First-principles data

BaHfGe2Cl (Cc), +1.2% uniaxial strain along [100] by PBEsol → density of states N(E) averaged over approximately EF ± 0.2 eV 0.386 states/eV per atom, elastic strain energy 0.435 meV/atom, applied uniaxial stress (σ > 0 for tension) 0.623 GPa